rhombohedral ordered Ga0.5Al0.5P(11-20) surface [#160], 7.7 Å thick by HSEsol -> ionization potential 6.07 eV
rhombohedral BiSbSe2Te [#160], freestanding sheet, 2-layer slab by r²SCAN+D3(BJ) (remark: doubtful) -> ionization potential 5.50 eV
monoclinic ordered Hf0.5Zr0.5O2(010) surface [#11], 5.4 Å thick by DFT-LDA -> ionization potential 5.89 eV
alpha-PbF2 [Pnma], (010) surface, 7.7 Å film by GGA-PBEsol -> ionization potential 6.61 eV